Computed values

| crystal | space group | functional | avg. on-site spring constant k of Gd [N/m] | avg. on-site spring constant k of Zn [N/m] | avg. on-site spring constant k of P [N/m] | avg. on-site spring constant k of O [N/m] |
|---|---|---|---|---|---|---|
| rhombohedral GdZnPO | No. 166 | DFT (r2SCAN) | 181 | 100 | 154 | 141 |